DFT results

Calculations on the magnesium–chlorine complex (Mg_Si–Cl_C) in 4H-SiC (4H polytype, charge -1, on the C site with 4 Si at 1.88 to 1.90 Å and the Si site with 4 C at 1.88 to 1.89 Å, atom: Mg with 3 C at 2.02 to 2.03 Å and 1 Cl at 2.30 Å, part of the defect) with HSE06 ΔSCF on r²SCAN geometries (remark: such values missed their lab check, which had only other elements; the frozen core may make Mg's shifts 10 to 20% too large) yield a Mg 2p core-level binding energy shift relative to substitutional Mg on the Si site in charge state -2 of 1.22 eV.